Simulation summary

xenotime-type HoAsO4 was studied in MS1, where its net moment equals 0.67 μB/atom. The (010) facet of barium silver telluride BaAg2Te2 in Pnma (d_slab = 4.6 Å) was studied in DFT-HSE06, where its calculated smallest direct gap equals 2.229 eV. the lanthanum indium tin germanide La4InSnGe4 in P4/m was studied in DFT-HSE06 (remark: doubtful: it includes the strain energy of another functional's geometry), where its energy of formation equals -0.89 eV/atom. A neutral molybdenum-on-tantalum antisite defect (Mo_Ta) (next to 2 Mo and 6 W) in intermetallic Ta3W3Mo2 in P-1 (pure-element reservoirs, 32-atom supercell) was studied in r2SCAN+SOC (remark: doubtful: it includes the strain energy of another functional's geometry), where its defect formation energy equals 0.16 eV. Within HSE12s, intermetallic Fe2PtPdNi2(101) surface in P4/mmm (d_slab = 7.7 Å) (remark: doubtful: the run may have ended in a false, metastable or unconverged electronic or spin state) is found to have a work function of 4.41 eV. Ga2NP in P1 was studied in DFT-PBEsol (remark: doubtful: it relaxed to a cell whose proportions differ from the given one's by over 8%), where its mean electron mass equals 0.10 m_e. Carbon incorporated on the phosphorus sublattice (C_P) (4-fold site) in yttrium iridium copper phosphide Y2Ir4CuP3 in P-4m2 (site fraction 1/12) was studied in HSE12s, where its density of states within about 0.4 eV of the Fermi level equals 0.213 states/eV per atom. the yttrium bismuth telluride Y2BiTe in R-3m was studied in DFT-PBEsol, where its elastic Debye temperature equals 229.8 K. intermetallic VPd6Cu5(010) surface in Cmmm (d_slab = 11.7 Å) was studied in DFT-r2SCAN, where its work function equals 4.64 eV. Within DFT-PBEsol, vanadium incorporated on the chromium sublattice in intermetallic CrCuAl2 in P4/mmm (site fraction 1/8) is found to have a density of states within about 0.4 eV of the Fermi level of 0.556 states/eV per atom, a spin polarisation near the Fermi level of 8.96 %, a net spin moment of the cell of 8.086 μB and a largest spin moment on one atom of 1.500 μB. Within DFT-r2SCAN, HfTa2Co4Ge2Si2 in Immm is found to have a density of states within about 0.4 eV of the Fermi level of 0.487 states/eV per atom and an energy of mixing from Ta3Co4Ge2Si2 and Hf3Co4Ge2Si2 in the Immm structure of -23.37 meV/atom. Within HISS, Ga2Al3 in R-3m is found to have a calculated band gap of 0.00 eV.